First-principles data

ordered Ga0.5Al0.5P in R3m, #160, on the lattice of GaAlAs2 | PET-MAD-S 1.6 (machine-learned potential) | lowest optical-branch frequency at the BZ center (negative for an imaginary mode): 101.9 cm^-1
CoCu in Pmmn, #59 | PET-OMat-S (machine-learned potential) | lowest optical-branch frequency at the BZ center (negative for an imaginary mode): 131.3 cm^-1
1T-HfS2 in P-3m1, #164, -2% biaxial strain in the (0001) plane | PBE+D3(BJ) | lowest optical-branch frequency at the BZ center (negative for an imaginary mode): 154.3 cm^-1 | average high-frequency dielectric constant: 9.803 | long-wavelength refractive index n_∞ averaged over polarisation directions: 3.131 [expt.: unstrained HfS2 (CdI2 type, P-3m1): electronic permittivity = 6.2 (in the basal plane, 298 K, infrared reflectance); unstrained HfS2 (P-3m1): refractive index = 2.49]
Al2AsP in P-4m2, +1.5% uniaxial strain along [001] | DFT-LDA | lowest optical-branch frequency at the BZ center (negative for an imaginary mode): 116.4 cm^-1 | average high-frequency dielectric constant: 8.964
hexagonal ZnS | GGA-PBEsol | lowest optical-branch frequency at the BZ center (negative for an imaginary mode): 69.11 cm^-1 | average high-frequency dielectric constant: 5.990 | long-wavelength refractive index n_∞ averaged over polarisation directions: 2.447 | optical birefringence (extraordinary minus ordinary): 0.025 [expt.: ZnS (phase not stated): refractive index = 2.36 (at 600 nm); ZnS (wurtzite, P63mc): size of the birefringence = 0.02; ZnS (zincblende, F-43m): electronic permittivity = 5.14]
1T-PtSe2 in P-3m1, -3% biaxial strain in the (0001) plane, other dimensions held | optB88-vdW (remark: doubtful: it relaxed to a cell whose proportions differ from the given one's by over 8%) | lowest optical-branch frequency at the BZ center (negative for an imaginary mode): 168.2 cm^-1
IrSn2 in Fm-3m, at 2 GPa | GGA-PBE | lowest optical-branch frequency at the BZ center (negative for an imaginary mode): 146.8 cm^-1
zinc-blende CdTe, -1.5% biaxial strain in the (001) plane | DFT-LDA | lowest optical-branch frequency at the BZ center (negative for an imaginary mode): 152.7 cm^-1
anatase (TiO2), +2.4% uniaxial strain along [001] | PET-MAD-S 1.6 (machine-learned potential) | lowest optical-branch frequency at the BZ center (negative for an imaginary mode): 123.2 cm^-1
ZrTiCl8 in P2, on the lattice of HfZrCl8 | PBE+D3(BJ) | lowest optical-branch frequency at the BZ center (negative for an imaginary mode): 35.77 cm^-1 | average high-frequency dielectric constant: 3.479 | long-wavelength refractive index n_∞ averaged over polarisation directions: 1.865
wurtzite InAs | SevenNet-0 (machine-learned potential) | lowest optical-branch frequency at the BZ center (negative for an imaginary mode): 43.97 cm^-1
HfNiGe5 in P4/mmm, #123 | MACE-MPA-0 (machine-learned potential) | lowest optical-branch frequency at the BZ center (negative for an imaginary mode): -71.93 cm^-1
TaNbP2 in P-6 | PET-OMat-S (machine-learned potential) | lowest optical-branch frequency at the BZ center (negative for an imaginary mode): -41.31 cm^-1
Cd2HgS3 in I-4m2, #119, +2% biaxial strain in the (001) plane, other dimensions held | Stillinger-Weber (force field) | lowest optical-branch frequency at the BZ center (negative for an imaginary mode): 80.62 cm^-1
BC2N in Pmm2, -0.75% biaxial strain in the (100) plane | GGA-PBE | lowest optical-branch frequency at the BZ center (negative for an imaginary mode): 702.4 cm^-1 | average high-frequency dielectric constant: 5.721
ordered AgCl0.8Br0.2 in C2/m, #12 | MACE-MPA-0 (machine-learned potential) | lowest optical-branch frequency at the BZ center (negative for an imaginary mode): 27.36 cm^-1